First-principles data

Ti5Ru6Al (Immm), (001) surface, 19.3 Å film by HSE12s (remark: doubtful: it includes the strain energy of another functional's geometry) → surface energy γ 3.2 J/m^2
BaFeP (P4/nmm), (100) slab, 9.5 Å thick layer by PBEsol → surface energy γ 1.1 J/m^2